Calculated properties

A beryllium-for-boron substitution complexed with a carbon-for-nitrogen substitution in hexagonal BN (at the measured lattice, charge 0, spin 1, about C2v symmetry, nucleus: B with 3 N at 1.44 to 1.45 Å, 3.74 Å from the atom with the most spin, mean of 2 alike) was studied in PBEsol on HSE06 geometries (remark: the ground state is unsure), where its isotropic hyperfine parameter a for ¹¹B equals 3.49 MHz, its axial part b of the boron-11 hyperfine tensor (where A∥ = a + 2b) equals 1.02 MHz, its ¹¹B quadrupolar coupling constant CQ equals 3.43 MHz and its integrated spin magnetization in the atom's Voronoi volume equals 0.010 electrons.